DFT results

Formula  Case  Method  WBI of the Cu–O bond to the ligand's carboxyl group  Lowest Cu–OH2 Wiberg bond index  Maximum copper–water bond order (Wiberg)
aqueous-phase [Cu(C₈H₄O₄)(H₂O)₂]−  T-shaped, singlet, ligand bound by 1 carboxyl O; ligand, in any protonation state: phthalate  ωB97M-V/SMD//B3LYP-D4 with no outer waters  0.23  0.06  0.17